First-principles data

CoAl4 (R-3m), (10-11) surface, 7.3 Å film / SevenNet-l3i5 (machine-learned potential) / specific surface energy 0.9 J m⁻²
rutile TiO2(001) surface, t_film = 4.4 Å / SevenNet-l3i5 (machine-learned potential) / specific surface energy 1.8 J m⁻²; vs experiment: TiO2 (rutile, P42/mnm): mean surface energy = 2.2 J/m² (surface enthalpy)